Compound  Symmetry  Theory  K_R (300 K, MLIP) [GPa]  measured
gallium sesquioxide  C2/m  a learned potential, Reuss's bound at 300 K, on a structure that the potential relaxed and DFT didn't  184.4  Ga2O3 (β, C2/m): bulk modulus = 185 GPa (298 K, Voigt average of measured single-crystal stiffnesses)